Crystal; System; Method; Result
the first intermediate in the aqueous cleavage of the Si-Si bond of SiH2(SiH3)-SiH3 (a cluster model of silicon) by water (helped by NH3); "3 further explicit waters, etchant at 1 mol/L, associative path; at this point: adduct"; B3LYP-D4/C-PCM; "Si-Si distance (bond to the leaving group) 2.349 Å; Si-O distance (new bond) 1.924 Å; angle between the new bond and the bond to the leaving group 94 degrees"
the second transition state in the aqueous cleavage of the Si-Si bond of Si(SiH3)F2-SiH3 (a cluster model of silicon) by HF; "3 further explicit waters, etchant at 1 mol/L, associative path; at this point: Si-Si breaks and 2 H transfers"; B3LYP-D4/C-PCM; "Si-Si distance (bond to the leaving group) 3.597 Å; magnitude of the imaginary frequency 382 cm-1"
first transition state in the aqueous oxidation of the Si-Si bond of Si(AsH2)(SiH3)(OH)-SiH3 (a cluster model of silicon with arsenic) by HO2⁻; "3 further explicit waters, etchant at 1 mol/L, multistep oxidation; at this point: Si-O forms"; B3LYP-D4/C-PCM; "Si-Si distance (bond to the leaving group) 2.341 Å; magnitude of the imaginary frequency 73 cm-1; Si-O distance (forming bond) 2.423 Å; angle between the forming bond and the bond to the leaving group 77 degrees"
the transition state in the aqueous oxidation of the Si-Si bond of SiH2(SiH3)-SiH3 (a cluster model of silicon) by HOCl; "3 further explicit waters, etchant at 1 mol/L, one-step oxidation; at this point: 2 Si-O bonds form, Si-Si breaks, O-Cl breaks and 2 H transfers"; B3LYP-D4/C-PCM; "Si-Si distance (bond to the leaving group) 2.429 Å; magnitude of the imaginary frequency 372 cm-1; Si-O distance (forming bond) 2.713 Å; angle between the forming bond and the bond to the leaving group 41 degrees"
the second transition state in the aqueous cleavage of the Si-Si bond of Si(OH)3-SiH3 (a cluster model of silicon) by water (helped by ethylenediamine); "3 further explicit waters, etchant at 1 mol/L, associative path; at this point: Si-Si breaks"; B3LYP-D4/C-PCM; "Si-Si distance (bond to the leaving group) 2.936 Å; magnitude of the imaginary frequency 181 cm-1"
first intermediate in the aqueous cleavage of the Si-Si bond of Si(SiH3)(OH)2-SiH3 (a cluster model of silicon) by NH3; "3 further explicit waters, etchant at 1 mol/L, associative path; at this point: adduct"; B3LYP-D4/C-PCM; "Si-Si distance (bond to the leaving group) 2.354 Å; Si-N distance (new bond) 2.246 Å; angle between the new bond and the bond to the leaving group 84 degrees"
third transition state in the aqueous cleavage of the Si-Si bond of Si(GeH3)(SiH3)(OH)-SiH3 (a cluster model of SiGe) by HF2⁻; "3 further explicit waters, etchant at 1 mol/L, associative path; at this point: 2 H transfers"; B3LYP-D4/C-PCM; "Si-Si distance (bond to the leaving group) 4.126 Å; magnitude of the imaginary frequency 326 cm-1"
second intermediate in the aqueous cleavage of the Si-Si bond of Si(SiH3)(OH)2-SiH3 (a cluster model of silicon) by NH2O⁻; "3 further explicit waters, etchant at 1 mol/L, associative path; at this point: with the bond broken and a new group on the center"; B3LYP-D4/C-PCM; Si-Si distance (bond to the leaving group) 5.708 Å